First-principles data

Q: What does r²SCAN give for TiFeP [P-62m]?
A: The atomic volume is 12.5 Å3/atom.